Relaxed structures from a DFT study of C on Ge's site next to N on Ge's site in Ge (Fd-3m); at the measured lattice

They can include metastable forms, forms that only their symmetry keeps from distorting, and reference structures, such as a clean host or a free molecule. Many lattices were held, and may come from another functional. Learned potentials proposed many of the starting structures, and made any amorphous part.

A supercell with the defect (1 C, 62 Ge and 1 N atoms, charge -3), relaxed in r2SCAN:
64
Lattice="-11.3141 0.0001 0 -0.0001 11.3155 0 0 0 -11.3156" pbc="T T T"
Ge -1.713 9.517 -10.945
Ge -10.951 0.457 -10.798
Ge -4.843 0.715 -10.67
Ge -4.914 6.415 -10.657
Ge -7.792 3.497 -10.617
Ge -10.555 6.414 -10.586
Ge -7.781 9.224 -10.626
Ge -2.024 3.637 -10.499
Ge -0.724 7.886 -9.291
Ge -3.39 10.56 -9.321
Ge -9.27 10.674 -9.293
Ge -6.327 2.099 -9.225
Ge -0.613 2.104 -9.202
Ge -9.176 4.939 -9.182
Ge -3.545 5.003 -9.173
Ge -6.342 7.806 -9.219
Ge -4.903 9.259 -7.855
Ge -7.827 0.693 -7.806
Ge -2.122 0.726 -7.815
Ge -4.932 3.52 -7.779
Ge -7.758 6.377 -7.795
Ge -2.089 6.422 -7.818
Ge -10.575 9.194 -7.81
Ge -10.59 3.532 -7.736
Ge -6.376 4.923 -6.373
Ge -0.721 4.96 -6.369
Ge -9.193 7.767 -6.363
Ge -3.542 7.797 -6.409
Ge -6.408 10.574 -6.412
Ge -0.694 10.62 -6.398
Ge -9.22 2.089 -6.29
Ge -3.523 2.1 -6.346
Ge -4.992 0.661 -4.989
Ge -4.962 6.368 -4.987
Ge -2.039 9.114 -4.999
Ge -7.755 3.494 -4.902
Ge -2.126 3.535 -4.916
Ge -10.601 6.332 -4.939
Ge -7.823 9.207 -4.927
Ge -10.681 0.659 -4.836
Ge -3.652 10.388 -3.68
Ge -6.434 7.715 -3.554
Ge -6.343 2.065 -3.47
Ge -9.228 4.879 -3.505
Ge -3.549 4.979 -3.544
Ge -0.618 7.797 -3.496
Ge -0.845 2.082 -3.366
Ge -9.305 10.491 -3.417
N -3.046 0.255 -2.353
C -2.367 1.268 -2.164
Ge -7.853 0.679 -2.093
Ge -4.932 3.566 -2.095
Ge -7.847 6.336 -2.1
Ge -2.131 6.401 -2.135
Ge -5 9.068 -2.127
Ge -10.636 3.485 -2.033
Ge -10.925 9.371 -1.853
Ge -9.242 7.869 -0.763
Ge -3.381 2.285 -0.67
Ge -6.384 4.962 -0.682
Ge -0.677 5.024 -0.692
Ge -3.418 7.883 -0.652
Ge -6.331 10.616 -0.743
Ge -9.293 2.008 -0.578

A supercell with the defect (1 C, 62 Ge and 1 N atoms, charge -3), relaxed in HSE06:
64
Lattice="-11.3141 0.0001 0 -0.0001 11.3155 0 0 0 -11.3156" pbc="T T T"
Ge -1.71 9.514 -10.945
Ge -10.952 0.449 -10.805
Ge -4.838 0.711 -10.672
Ge -4.919 6.413 -10.656
Ge -7.789 3.498 -10.614
Ge -10.553 6.415 -10.587
Ge -7.781 9.22 -10.62
Ge -2.026 3.631 -10.503
Ge -0.721 7.885 -9.288
Ge -3.39 10.552 -9.322
Ge -9.269 10.676 -9.291
Ge -6.322 2.1 -9.224
Ge -0.615 2.1 -9.204
Ge -9.177 4.938 -9.182
Ge -3.545 5.003 -9.179
Ge -6.346 7.801 -9.212
Ge -4.905 9.256 -7.852
Ge -7.829 0.699 -7.806
Ge -2.125 0.722 -7.815
Ge -4.934 3.526 -7.779
Ge -7.763 6.373 -7.788
Ge -2.089 6.422 -7.82
Ge -10.576 9.197 -7.807
Ge -10.594 3.531 -7.737
Ge -6.375 4.925 -6.367
Ge -0.721 4.962 -6.37
Ge -9.195 7.77 -6.361
Ge -3.542 7.794 -6.409
Ge -6.411 10.576 -6.415
Ge -0.698 10.619 -6.395
Ge -9.225 2.09 -6.289
Ge -3.526 2.102 -6.35
Ge -4.998 0.665 -4.992
Ge -4.958 6.366 -4.981
Ge -2.044 9.114 -4.996
Ge -7.76 3.494 -4.901
Ge -2.124 3.534 -4.919
Ge -10.607 6.338 -4.937
Ge -7.82 9.204 -4.926
Ge -10.681 0.654 -4.832
Ge -3.654 10.398 -3.681
Ge -6.428 7.716 -3.55
Ge -6.349 2.065 -3.471
Ge -9.231 4.883 -3.508
Ge -3.544 4.975 -3.54
Ge -0.62 7.801 -3.488
Ge -0.841 2.087 -3.369
Ge -9.301 10.487 -3.415
N -3.043 0.273 -2.382
C -2.364 1.28 -2.181
Ge -7.852 0.677 -2.091
Ge -4.934 3.56 -2.097
Ge -7.847 6.337 -2.103
Ge -2.13 6.398 -2.129
Ge -4.995 9.072 -2.122
Ge -10.63 3.483 -2.032
Ge -10.925 9.38 -1.842
Ge -9.239 7.869 -0.765
Ge -3.375 2.277 -0.682
Ge -6.383 4.96 -0.688
Ge -0.674 5.022 -0.691
Ge -6.331 10.613 -0.738
Ge -9.288 2.007 -0.574
Ge -3.417 7.879 -0.645

A supercell with the defect (1 C, 62 Ge and 1 N atoms, charge -3), relaxed in PBEsol:
64
Lattice="-11.3141 0.0001 0 -0.0001 11.3155 0 0 0 -11.3156" pbc="T T T"
Ge -1.651 9.549 -10.974
Ge -10.983 0.429 -10.811
Ge -4.839 0.712 -10.681
Ge -4.914 6.428 -10.67
Ge -7.789 3.49 -10.612
Ge -10.546 6.414 -10.592
Ge -7.776 9.224 -10.618
Ge -2.017 3.644 -10.49
Ge -0.707 7.9 -9.303
Ge -3.371 10.552 -9.348
Ge -9.274 10.682 -9.304
Ge -6.314 2.098 -9.224
Ge -0.61 2.101 -9.203
Ge -9.176 4.934 -9.182
Ge -3.55 5.015 -9.181
Ge -6.339 7.804 -9.21
Ge -4.892 9.269 -7.863
Ge -7.836 0.702 -7.809
Ge -2.13 0.724 -7.821
Ge -4.929 3.528 -7.779
Ge -7.762 6.373 -7.792
Ge -2.086 6.436 -7.832
Ge -10.567 9.2 -7.808
Ge -10.589 3.531 -7.729
Ge -6.378 4.92 -6.37
Ge -0.726 4.968 -6.374
Ge -9.191 7.768 -6.359
Ge -3.539 7.803 -6.412
Ge -6.418 10.572 -6.423
Ge -0.698 10.622 -6.403
Ge -9.223 2.088 -6.277
Ge -3.524 2.103 -6.346
Ge -5.001 0.661 -4.998
Ge -4.958 6.367 -4.994
Ge -2.035 9.114 -4.995
Ge -7.752 3.49 -4.892
Ge -2.121 3.534 -4.915
Ge -10.605 6.336 -4.938
Ge -7.823 9.205 -4.92
Ge -10.69 0.649 -4.827
Ge -3.667 10.381 -3.684
Ge -6.432 7.705 -3.554
Ge -6.342 2.055 -3.461
Ge -9.239 4.87 -3.506
Ge -3.547 4.978 -3.546
Ge -0.614 7.805 -3.483
Ge -0.857 2.071 -3.354
Ge -9.317 10.477 -3.403
N -3.074 0.258 -2.352
C -2.379 1.271 -2.169
Ge -7.863 0.673 -2.09
Ge -4.931 3.565 -2.097
Ge -7.856 6.33 -2.107
Ge -2.135 6.402 -2.132
Ge -5.002 9.056 -2.119
Ge -10.638 3.47 -2.023
Ge -10.944 9.381 -1.816
Ge -9.234 7.876 -0.764
Ge -3.37 2.29 -0.67
Ge -6.387 4.962 -0.686
Ge -0.674 5.026 -0.698
Ge -6.332 10.612 -0.745
Ge -9.299 1.991 -0.56
Ge -3.394 7.902 -0.641

A supercell with the defect (1 C, 62 Ge and 1 N atoms, charge -3), relaxed in RPBE:
64
Lattice="-11.3141 0.0001 0 -0.0001 11.3155 0 0 0 -11.3156" pbc="T T T"
Ge -1.662 9.561 -10.992
Ge -11.005 0.425 -10.844
Ge -4.842 0.711 -10.678
Ge -4.919 6.43 -10.67
Ge -7.789 3.49 -10.612
Ge -10.545 6.422 -10.598
Ge -7.782 9.23 -10.622
Ge -2.011 3.652 -10.482
Ge -3.372 10.547 -9.351
Ge -0.719 7.908 -9.316
Ge -9.288 10.693 -9.319
Ge -6.318 2.095 -9.22
Ge -0.601 2.096 -9.208
Ge -9.178 4.939 -9.186
Ge -3.558 5.017 -9.179
Ge -6.345 7.809 -9.211
Ge -4.895 9.273 -7.862
Ge -7.844 0.705 -7.813
Ge -2.132 0.727 -7.828
Ge -4.931 3.525 -7.777
Ge -7.762 6.375 -7.793
Ge -2.089 6.443 -7.838
Ge -10.569 9.202 -7.819
Ge -10.586 3.533 -7.73
Ge -6.38 4.92 -6.37
Ge -0.729 4.973 -6.378
Ge -9.193 7.772 -6.365
Ge -3.542 7.805 -6.412
Ge -6.414 10.583 -6.419
Ge -0.698 10.625 -6.411
Ge -9.224 2.088 -6.273
Ge -3.522 2.104 -6.346
Ge -4.979 0.655 -4.983
Ge -4.956 6.364 -4.995
Ge -2.022 9.108 -5.001
Ge -7.744 3.485 -4.89
Ge -2.114 3.531 -4.915
Ge -10.601 6.338 -4.938
Ge -7.82 9.207 -4.926
Ge -10.688 0.645 -4.83
Ge -3.642 10.365 -3.671
Ge -6.438 7.699 -3.559
Ge -6.334 2.052 -3.457
Ge -9.241 4.863 -3.509
Ge -3.545 4.975 -3.547
Ge -0.603 7.809 -3.474
Ge -0.858 2.055 -3.354
Ge -9.316 10.47 -3.405
N -3.037 0.207 -2.281
Ge -7.865 0.675 -2.095
C -2.362 1.244 -2.135
Ge -4.927 3.564 -2.09
Ge -7.869 6.335 -2.109
Ge -2.136 6.406 -2.134
Ge -5.008 9.048 -2.119
Ge -10.639 3.464 -2.027
Ge -10.965 9.418 -1.811
Ge -9.249 7.895 -0.777
Ge -3.368 2.29 -0.652
Ge -6.393 4.966 -0.689
Ge -0.673 5.028 -0.703
Ge -6.333 10.615 -0.749
Ge -9.3 1.988 -0.557
Ge -3.396 7.903 -0.637
